DFT results

According to rSCAN, V4C3Si (P63/mmc) (remark: doubtful: it includes the strain energy of another functional's geometry) has a formation enthalpy of -0.60 eV/atom.
At the rev-vdW-DF2 level, LaPd₂Sn₂ (#12) (remark: doubtful: it includes the strain energy of another functional's geometry) shows a formation enthalpy of -0.80 eV/atom.